combined attack of H₃PO₄(aq) and H₃O⁺(aq) that cleaves the Si–N bond in silicon nitride modeled as the cluster Si(NH₂)(OH)₂-N(SiH₃)₂, 3 additional explicit water molecules, 1 M preassociated etchant, associative pathway by r²SCAN-D4/SMD//B3LYP-D4 (remark: this method missed its lab check) => Gibbs free energy of the reactant complex relative to the separated reactants at 25 °C -18.1 kJ/mol, free energy of the Si–O bond-forming transition state TS1 relative to the isolated reactants at 25 °C -1.9 kJ/mol, Gibbs free energy at 25 °C of adduct intermediate Int1 referenced to the infinitely separated reactants -26.1 kJ/mol, G_rel of the 2nd TS (2 H transfers, T = 25 °C, zero at isolated reactants) 6.6 kJ/mol, ΔG(separated reactants → adduct Int2) at 25 °C -21.7 kJ/mol, ΔG(separated reactants → Si-N cleavage TS3) at 25 °C -14.5 kJ/mol
hydroxylated α-cristobalite SiO₂(101) (single silanols, 4.9 OH/nm²), band of the bend of OH bonded to Si (mixed with the Si-O stretch of OH bonded to Si; motion of the slab's own bonds; the 3rd highest in wavenumber of 3 such; one mode per cell) at the reacting site after the step Hf-O-H* + ZnEt2 → Hf-O-ZnEt* + C2H6 (earlier: HfCl4 binds at O-H and loses Cl as HCl, then H2O replaces the grafted group's Cl with OH, releasing HCl (three times)), lateral cell size 1.6 nm² by rev-vdW-DF2 (remark: not checked against measurements; the product may have lower forms) => out-of-plane IR intensity per cell 58 km/mol
interstitial hydrogen close to the interface between pseudomorphic Al₀.₂₅Ga₀.₇₅As and GaAs(001), depth 7.0 Å in GaAs from interface 2, 1 As + 1 Ga neighbours for q = +1, 1 Ga for q = -1 by TASK (remark: one site in one model; a metastable level in HSE06; its depth differs with its charge; the same calculation in HSE06 missed its lab check) => (0/-1) charge transition level above the VBM of GaAs 0.34 eV
(111) face of bare gold, ordered monolayer of the phosphonic acid C18H39O3P (R-PO(OH)2 → RPO3* + H2, R = octadecyl), areal density 3.43 nm⁻², 1-molecule supercell by r²SCAN+rVV10 on rev-vdW-DF2 geometries (remark: not checked against measurements; without the herringbone reconstruction) => per-molecule reaction energy ΔE_r (from the uncoated surface and gaseous reactant, ΔE_r < 0 favorable) -0.20 eV, bare-surface work function Φ_0 5.28 eV
Si4O5N2 on Si(001), Si dangling bond (backed by three Si, a centre of the Pb family) with Sb in place of the Si near the interface, 0.9 Å into the Si from interface 1 by DFT-r2SCAN (remark: one site in one model; not checked against measurements) => passivation reaction energy (negative if exothermic) exchanging atoms with rhombohedral Sb and Si (Fermi level at mid-gap of Si) -0.30 eV
abstraction reaction Si(OCH₃)₄ + NH₂ → Si(OCH₂)(OCH₃)₃ + NH₃ in the gas phase by transition-state theory with Eckart tunneling on r²SCAN-D4//ωB97X-D3(BJ) => log10 of the bimolecular rate constant in cm³/(molecule·s) at 100 °C (high-pressure limit) -13.5, log10 of the bimolecular rate constant in cm³/(molecule·s) at 200 °C (high-pressure limit) -13.4, log10 of the bimolecular rate constant in cm³/(molecule·s) at 300 °C (high-pressure limit) -13.3, log10 of the bimolecular rate constant in cm³/(molecule·s) at 400 °C (high-pressure limit) -13.2
amorphous In-Ga-Zn oxide (In:Ga:Zn = 1:3:6), O atom (bonded to 1 In and 3 Zn; 2.54 Å from the defect) at interstitial H (charge -1; as H on metal; nearest metals Zn at 1.7 Å, Zn at 1.8 Å, Zn at 1.9 Å, Zn at 2.4 Å and Ga at 3.1 Å) by HSE06 on r²SCAN geometries (remark: such values missed their lab check; a learned potential made the glass; usually not the lowest form at this charge; includes a lasting rearrangement of the glass) => ¹⁷O quadrupolar coupling constant C_Q 2.12 MHz
the gas-phase dissociative ionization e⁻ + SeMePh → SeMe + Ph⁺ + 2 e⁻ by PBE0-D3(BJ)//ωB97X-D3(BJ) (remark: not checked against measurements) => thermodynamic threshold energy at 0 K 11.36 eV